Computed values

We ran HSE06 on r²SCAN geometries on an O atom (bonded to 2 In, 1 Ga and 1 Zn; 2.61 Å from the defect) at an O vacancy holding two H (charge 0; as two H on metals; the missing O was bonded to 3 In and 1 Zn; nearest metals Zn at 1.9 Å, In at 2.2 Å, In at 2.2 Å, In at 2.3 Å and Zn at 3.0 Å) in amorphous form of InGaZnO4 (remark: such values missed their lab check; a learned potential made the glass) and found that its ¹⁷O quadrupole coupling constant (C_Q) is 1.73 MHz.